Simulation summary

Bi1 Ga4 Sn1 in F-43m by r2SCAN → 400–700 nm absorption cross section per volume of a sphere in water in the small-particle limit 2.8 μm²/μm³, 700–1350 nm absorption cross section per volume of a sphere in water in the small-particle limit 0.82 μm²/μm³
ScTaIr6 in P4/mmm by r2SCAN → 400–700 nm absorption cross section per volume of a sphere in water in the small-particle limit 8.4 μm²/μm³, 700–1350 nm absorption cross section per volume of a sphere in water in the small-particle limit 5.0 μm²/μm³
Nb6 Ta2 W1 in P-1 by r2SCAN → 400–700 nm absorption cross section per volume of a sphere in water in the small-particle limit 13 μm²/μm³, 700–1350 nm absorption cross section per volume of a sphere in water in the small-particle limit 4.9 μm²/μm³
Ca1 Cu8 Mg3 in R3m by r2SCAN → 400–700 nm absorption cross section per volume of a sphere in water in the small-particle limit 26 μm²/μm³, 700–1350 nm absorption cross section per volume of a sphere in water in the small-particle limit 2.5 μm²/μm³
B4 Rh5 Ru1 in C2/m by r2SCAN → 400–700 nm absorption cross section per volume of a sphere in water in the small-particle limit 18 μm²/μm³, 700–1350 nm absorption cross section per volume of a sphere in water in the small-particle limit 4.6 μm²/μm³
La5In2Si in Pbam by r2SCAN → 400–700 nm absorption cross section per volume of a sphere in water in the small-particle limit 17 μm²/μm³, 700–1350 nm absorption cross section per volume of a sphere in water in the small-particle limit 5.0 μm²/μm³
Ag1 Ba2 F2 O2 in I4/mmm by r2SCAN → 400–700 nm absorption cross section per volume of a sphere in water in the small-particle limit 6.6 μm²/μm³, 700–1350 nm absorption cross section per volume of a sphere in water in the small-particle limit 30 μm²/μm³
Sr3Al2Ge4 in C2/m by r2SCAN → 400–700 nm absorption cross section per volume of a sphere in water in the small-particle limit 16 μm²/μm³, 700–1350 nm absorption cross section per volume of a sphere in water in the small-particle limit 9.7 μm²/μm³